MgBeGe2P4 [I-4], -3.6% biaxial strain in the (001) plane, other dimensions held by vdW-DF3-opt2 => energy relative to the unstrained cell 29.39 meV/atom, mean in-plane stress, positive in tension -7.141 GPa
ordered Ge0.5Si3.5C [#160] by SG4 => volume 16.0 Å³/atom
In3AlS2Se4 [#8] by HSE => volume 32.5 Å³/atom
ZnTi2N MAX phase by r²SCAN (remark: without LO-TO splitting) => highest zone-center phonon frequency 614 cm-1
wurtzite indium antimonide, +3.6% shear deformation between [1-100] and [0001] by r²SCAN => energy relative to the unstrained cell 2.474 meV/atom, shear stress 0.633 GPa
MgCdPtO4 (magnesium cadmium platinum oxide) [#74] by r2SCAN+D3(BJ)-ATM => hole mass (harmonic mean over directions) 1.920 m_e
Fe2CoGe [P4/mmm] by PET-OMat-S (machine-learned potential) => formation energy -0.10 eV/atom
1T-niobium ditelluride, under uniaxial strain of +2.25% in the [11-20] direction by HSE06+D3(BJ) => density of states within about 0.2 eV of the Fermi level 0.504 states/eV per atom, mean Fermi velocity 5.780 10⁵ m/s, energy relative to the unstrained cell 3.816 meV/atom, uniaxial stress, positive in tension 2.417 GPa
Ca2SeTe [P4/mmm] by r²SCAN => density 4.026 g/cm³, mean distance to the nearest neighbour 3.092 Å, lattice constant a 4.373 Å, lattice constant c 6.184 Å, mean distance from the Ca site to its 6 nearest neighbours 3.092 Å
Ga2Li2SeSTe2 [#1] by DFT-LDA => formation energy -0.79 eV/atom
Pd2Te (palladium telluride) [#194] by optB86b-vdW => density of states within about 0.2 eV of the Fermi level 0.595 states/eV per atom
MgSc2Ga intermetallic [#123] by r²SCAN (remark: doubtful: two programs disagree under PBEsol) => lattice constant a 4.559 Å, lattice constant c 3.923 Å
AuInTe4 (gold indium telluride) [#12], -3% biaxial strain parallel to (001) by GGA-PBEsol => density of states within about 0.2 eV of the Fermi level 0.451 states/eV per atom, energy relative to the unstrained cell 21.86 meV/atom
NaNbSe3 (sodium niobium selenide) [#148] by SOGGA11 (remark: doubtful) => static dielectric constant 29.4
Sr4SnTe5 (strontium tin telluride) [#139], under uniaxial strain of +0.75% in the [001] direction by SG4 => calculated band gap 0.78 eV
Mn3Pt [P63/mmc] by HSE12s (remark: doubtful: a missing or small moment may come from starting with too little spin, or none) => lowest optical phonon at the zone centre (negative if imaginary) -325.6 cm⁻¹
Hf2TaAlC4 (hafnium tantalum aluminum carbide) [#47] by GGA-PBEsol => volume 11.4 Å³/atom
ordered Sr0.8Ba0.2S [#139] by r²SCAN => static dielectric constant 11.4
Ge6SiC [#156], +0.75% biaxial strain parallel to (0001) by r²SCAN => lowest optical phonon at the zone centre (negative if imaginary) 56.52 cm⁻¹
boron nitride [#42], +2.25% shear deformation between [001] and [100] by DFT-LDA => calculated band gap 3.22 eV; vs expt.: unstrained BN (hexagonal, P63/mmc): band gap = 6.4 eV (approximate)
GeS2 [I-42d], -1.2% biaxial strain in the (110) plane by r²SCAN => lowest optical phonon at the zone centre (negative if imaginary) 101.0 cm⁻¹
NbRuIrCo [Pmmm] by GGA-PBEsol => bulk modulus 300 GPa
Ti3Ru intermetallic [#71], +1% biaxial strain parallel to (001) by PET-MAD-S 1.6 (machine-learned potential) => lowest optical phonon at the zone centre (negative if imaginary) 172.2 cm⁻¹
CaYPt2 [Fm-3m] by GGA-PBEsol => density of states within about 0.2 eV of the Fermi level 0.418 states/eV per atom, mean Fermi velocity 8.296 10⁵ m/s, Drude plasma energy (mean over directions) 6.489 eV, resistivity times mean free path, ρλ (mean over directions) 10.43 10⁻¹⁶ Ω m²
zirconium digermanide [#70] by MACE-MPA-0 (machine-learned potential) => formation energy -0.54 eV/atom
Pb4S3O [#6] by rVV10 => mean distance from O to its 4 nearest neighbours 2.654 Å, mean distance from S to its 4 nearest neighbours 2.958 Å
ZrTiMn4 [F-43m] by PET-OMat-S (machine-learned potential) => volume 13.5 Å³/atom
Na2CaPbBr6 (sodium calcium lead bromide) [#146] by GGA-PBEsol => volume 31.6 Å³/atom
Zr6Al2P [P-62m] by GGA-PBEsol => phonon-limited resistivity at 300 K 68.4 μΩ cm
Ca2SnTe3 (calcium tin telluride) [#164] by r²SCAN => density 4.899 g/cm³, mean distance to the nearest neighbour 3.200 Å, lattice constant a 4.520 Å, lattice constant c 11.14 Å, mean distance from the Te site to its 6 nearest neighbours 3.203 Å
MgCa5Ge2O2 [#44] by GGA-PBEsol => formation energy -1.54 eV/atom
SrAg2Ge2 (strontium silver germanide) [#139] by SG4 => density of states within about 0.2 eV of the Fermi level 0.300 states/eV per atom